trigonal Cd3 S2 Se1 (space group P-3m1), +1% biaxial strain in the (10-10) plane
functional: PBEsol+SOC
DOS(EF): 0.097 states/eV per atom

Ta2Nb2AsP3 (space group Pmm2), +1.2% uniaxial strain along [100]
functional: DFT-r2SCAN
d_max from Ta to its first coordination shell: 2.608 Å
⟨ε⊥⟩: -0.368 %

trigonal Cs4 F12 Pt1 Rh1 (space group P-3m1)
functional: DFT-PBE
second-order elastic constant C44: 4.79 GPa
maximum local spin moment: 0.545 Bohr magnetons

PtCu (space group C2/m), R-3m order
functional: DFT-PBEsol
DOS within ~0.4 eV of EF: 0.483 states/eV per atom
intraband plasma frequency ωp (isotropic average): 7.018 eV
(ρλ)_avg over directions: 8.259 10⁻¹⁶ Ω m²

IrPd2NiSi2 (space group P3m1)
functional: PET-OMat-S (machine-learned potential)
second-order elastic constant C44: 60.55 GPa
ν (Hill average): 0.366
aggregate compressional wave velocity VP: 4.559 km/s
aggregate shear-wave velocity VS: 2.093 km/s
Debye temperature from elastic constants: 288.9 K

orthorhombic ordered Cd0.5Zn0.5Sb2 (space group F222)
functional: vdW-DF-cx
remark: doubtful
DOS within ~0.2 eV of EF: 0.045 states/eV per atom

rhombohedral Bi1 Ni2 Sb1 Y2 (space group R3m), +1.5% biaxial strain in the (0001) plane
functional: PET-OMat-S (machine-learned potential)
atomic volume: 22.5 Å^3/atom

cubic ordered Sn0.5Si0.5S2 (space group F-43m)
functional: MACE-MPA-0 (machine-learned potential)
remark: without LO-TO splitting
highest optical phonon frequency at Γ: 392 1/cm

LiAlH4 (space group P-43m), +1.5% biaxial strain in the (110) plane, other dimensions held
functional: DFT-PBEsol
lowest optical phonon frequency at Γ (imaginary shown as negative): 235.8 1/cm
average high-frequency dielectric constant: 3.335

monoclinic Mo2 S1 Se7 W2 (space group Pm)
functional: HSE06@PBE
calculated bandgap: 1.34 eV

ordered GaSe0.5S0.5, two-dimensional (2D) nanosheet, +3% biaxial strain in its plane
functional: DFT-PBE
total energy per atom referenced to zero strain: 14.01 meV/atom
mean in-plane 2D stress (positive = tensile): 2.396 N/m

trigonal Cd1 Hg1 S4 Zn2 (space group P3m1), +2% biaxial strain in the (0001) plane
functional: DFT-PBE
total energy per atom referenced to zero strain: 5.300 meV/atom
mean in-plane normal stress in the tension-positive convention: 1.902 GPa

Hg2Cd2S3Se (space group P3m1)
functional: DFT-PBEsol
atomic volume: 26.0 Å^3/atom

orthorhombic Ga7 P3 Sb4 (space group Imm2)
functional: PET-OMat-S (machine-learned potential)
remark: without LO-TO splitting
highest optical phonon frequency at Γ: 321 1/cm

trigonal Mg1 Ni2 O3 (space group P-3m1), -3% biaxial strain in the (0001) plane
functional: PBE+U
harmonic average of the effective mass of holes over crystal directions: 1.084 m0
maximum local spin moment: 1.761 Bohr magnetons

tetragonal O2 Pb1 S1 Sn1 (space group I4mm)
functional: DFT-PBE
ΔHf: -0.75 eV per atom